{"compound": "NiSi2 on Si, type A, 1/3 P in plane 0, doped to 3 × 10²⁰ cm⁻³", "method": "PBE", "electron barrier [eV]": 0.0999, "work of separation [J/m²]": 2.08, "Fermi level's depth in the slab's own bands [eV]": 0.00, "log10 of the p-type contact resistivity [Ω cm²]": -8.57}